Simulation summary

According to DFT (r2SCAN), C at the asymmetric 70° grain boundary (10 -6 -4 1)/(8 -6 -2 -9) in hcp Ru (lowest arrangement found, 7.94 solute atoms per nm²) (remark: not checked against measurements; the solute changed the boundary's structure) has a per-solute average segregation energy vs. the ground-state site in bulk Ru, negative if bound of -1.40 eV.